Calculated properties

With ωB97M-V//ωB97X-D3(BJ), we obtain for the gas-phase protolysis WCl5 + H2O2 → W(OOH)Cl4 + HCl a ratio of the Eckart tunneling-corrected to the uncorrected rate constant for the highest TS at 100 °C of 1.5, a ratio of the Eckart tunneling-corrected to the uncorrected rate constant for the highest TS at 200 °C of 1.3, a ratio of the Eckart tunneling-corrected to the uncorrected rate constant for the highest TS at 300 °C of 1.2 and a ratio of the Eckart tunneling-corrected to the uncorrected rate constant for the highest TS at 400 °C of 1.1.
With RPBE//r²SCAN+rVV10, we obtain for the reaction B-O-H* + ZrCl4 → B-O-ZrCl3* + HCl (next cycle's ligand exchange; following O-H* + BCl3 → O-BCl2* + HCl and then O-BCl2* + H2O → O-BCl(OH)* + HCl and then O-BCl(OH)* + H2O → O-B(OH)2* + HCl; the grafted B is bonded to one O of the surface) on hydroxylated α-cristobalite SiO2(101) (single silanols, 4.9 OH/nm²) (1.63 nm² surface cell) (remark: r2SCAN+rVV10 missed its lab check on barriers) an energy barrier relative to the adsorbed reactants of 0.67 eV, a relative energy of the TS (separated reactants = 0) of 0.82 eV, a reverse barrier from the adsorbed products of 0.34 eV and an overall activation energy (maximum energy increase from any state to any later state, including desorption) of 0.82 eV.
Calculations on an In atom (bonded to 6 O; 3.92 Å from the defect) at interstitial H (charge -1; as H on metal; nearest metals In at 1.8 Å, In at 2.1 Å, In at 2.8 Å, In at 3.1 Å and In at 3.2 Å) in amorphous In-Zn oxide (In:Zn = 5:1) with HSE06 on r²SCAN geometries (remark: such values missed their lab check, which had only other elements; a learned potential made the glass; usually not the lowest form at this charge; the sign means little, as η is near 1) yield a C_Q (e²qQ/h) of ¹¹⁵In of -216 MHz.
Calculations on an N atom (bonded to 2 C and Si, and to In of the surface; one of 2 alike) of intact adsorbed SiMe2(NMe2)2 on bare bixbyite In2O3(111) (coverage 0.56 per nm²) with r²SCAN ΔSCF on r²SCAN+rVV10 geometries (remark: not checked against measurements) yield a N 1s CLS (ref.: N bonded to 2 C and 1 Si in BDMADMS gas) of 1.22 eV, a N 1s core-electron binding-energy shift excluding final-state effects, relative to N coordinated by 2 C and Si in gas-phase SiMe₂(NMe₂)₂ of 2.66 eV and a core-hole screening component of the N 1s XPS chemical shift (relative to N with 2 C and one Si as bonded neighbors in SiMe2(NMe2)2 vapor) of -1.44 eV.
With r²SCAN+rVV10, we obtain for Mg-doped antipolar orthorhombic Pbca Hf0.75Zr0.25O2 with 6.25% Mg on the cation sites and 3.12% charge-compensating O vacancies on the O sites (zero pressure, one Hf23Zr7Mg2O62 SQS) an ECN of Mg of 5.6, an average bond length of Mg of 2.114 Å, an ECN of Hf of 6.7, an average bond length of Hf of 2.126 Å, an ECN of Zr of 6.5 and an average bond length of Zr of 2.143 Å.
Calculations on AlF3 on Pt(111) with detailed balance with unit sticking on RPBE//rev-vdW-DF2 (remark: the same calculation in rev-vdW-DF2 missed its lab check on binding energies) yield a base-10 logarithm of the desorption rate constant in s⁻¹ at 200 °C of 12.7, a base-10 logarithm of the desorption rate constant in s⁻¹ at 300 °C of 13.2 and a base-10 logarithm of the desorption rate constant in s⁻¹ at 400 °C of 13.4.
Calculations on diffusion of the substitutional Zn–V_Ni complex along the [1-10]-axis Σ3 (112) symmetric tilt grain boundary of NiAl (CsCl type) with RPBE (remark: not checked against measurements) yield a defect segregation energy with respect to bulk NiAl (negative = bound) of -0.47 eV.
With ωB97M-V//ωB97X-D3(BJ), we obtain for the gas-phase reaction of MoBr4 with H2O giving the oxidative-addition product MoH(OH)Br4 (remark: this method missed its lab check on activation energies) an enthalpy of activation at 298 K (triplet pathway, from separated reactants) of 272.8 kJ mol⁻¹.
Calculations on Ta in place of one N atom 0.8 Å below the N-terminated ε-TaN(10-11) surface (Ta relaxes off the site) with r²SCAN+rVV10 on rescaled rev-vdW-DF2 geometries (remark: the same calculation in rev-vdW-DF2 missed its lab check on pure metals) yield an E_subst(Ta_N) relative to Ta(s) and NH3(g) − 3/2 H2 of 3.20 eV.
Calculations on the Rh(111)/double-layer graphene coincidence interface containing Ti (0.81 nm² per solute atom, 13:16 coincidence of surface unit cells, 13.9° in-plane rotation, strain in graphene of -1.6% and -1.6%) with rev-vdW-DF2 (remark: the same calculation in r2SCAN missed its lab check; an idealized interface, with no sites tried inside the graphene) yield a change in ideal work of separation per segregant atom, Rice-Wang thermodynamic model, segregant on the Rh fracture surface (negative if embrittling) of 0.01 eV.
With LAK on r²SCAN geometries, we obtain for an O atom (bonded to 2 In and 2 Ga; 3.90 Å from the defect) at an O vacancy holding two H (charge +2; as one H on metal and a hydroxyl; the missing O was bonded to 2 In and 1 Zn; nearest metals In at 1.8 Å, Zn at 2.5 Å, Zn at 2.7 Å, In at 2.8 Å and Zn at 3.2 Å) in non-crystalline In–Ga–Zn oxide with [In]:[Ga]:[Zn] = 2:1:2 (remark: such values missed their lab check; a learned potential made the glass; the structure isn't a minimum in HSE06; includes a lasting rearrangement of the glass; the sign means little, as η is near 1) a NQCC C_Q for ¹⁷O of 1.49 MHz.
With binary-encounter-Bethe (BEB) theory on G0W0 levels//ωB97X-D3(BJ), we obtain for gaseous InMe2(iPr-amd) (name: (N,N'-diisopropylacetamidinato)dimethylindium) (remark: not checked against measurements) a total ionisation cross section σ_ion for 50 eV electrons of 36.8 Å², a total ionisation cross section σ_ion for 70 eV electrons of 38.9 Å², a total ionisation cross section σ_ion for 100 eV electrons of 37.8 Å², a total ionisation cross section σ_ion for 200 eV electrons of 30.0 Å², a total ionisation cross section σ_ion for 500 eV electrons of 17.7 Å² and a total ionisation cross section σ_ion for 1000 eV electrons of 10.8 Å².
Calculations on amorphous indium tin zinc oxide (In:Sn:Zn = 4:1:1 in atomic ratio) with interstitial hydrogen with DFT-r2SCAN (remark: a learned potential made the glass; not checked against measurements) yield a standard deviation across sites of the minimum activation energy for a single proton jump to another O, in the +1 charge state of 0.22 eV.
With RPBE//rev-vdW-DF2, we obtain for the loss of one O atom from adsorbed HCOOH to the Mo(110) surface, leaving CHOH* and O*, at a N(CH3)2 precoverage of 4.5 per nm² (1.12 nm² surface supercell) (remark: not checked against measurements; the layer rearranges into a higher form than its reference, and a lower one may exist) a ΔE_rxn (species adsorbed separately) of -1.30 eV.
With HSE06 on r²SCAN geometries, we obtain for In interstitial in a-CaMgSi2O6 (charge q = +1, EF − E_VBM = Eg/2, mean of the per-cell minimum-energy sites) (remark: not checked against measurements; a learned potential made the glass) a formation energy with μ_In set to the energy of an isolated In atom of -1.40 eV.
With rev-vdW-DF2, we obtain for atomic N on Me-amd-precovered (2.5 nm⁻²) Rh(111) (1.57 nm² cell, Me-amd: N,N'-dimethylacetamidinate) a total net Bader charge summed over the adsorbate atoms of -0.72 e, an adsorption-induced work function change of 0.04 eV and a wavenumber of the stiffest harmonic adsorbate mode of 520 1/cm.